First-principles data

Compound, System, Functional, Remark, "Overall ESR hyperfine broadening from In, Ga and H nuclei (standard deviation σ) [mT]", "rms EPR linewidth ΔB_rms (whole pattern, In, Ga and H hyperfine structure, top-contributing nucleus left out) [mT]", Spin participation ratio (as a fraction of a cell of about 170 atoms)
amorphous InGaZnO4 of low density (4.75 g/cm³), "O vacancy holding one H (charge 0; as H on metal; the missing O was bonded to 2 In and 1 Zn; nearest metals In at 2.1 Å, Zn at 2.5 Å, In at 2.5 Å, Zn at 2.6 Å and Zn at 3.7 Å)", HSE06 on r²SCAN geometries, not checked against measurements; a learned potential made the glass; this form is never the stable one in HSE06, 784.4, 12.4, 0.017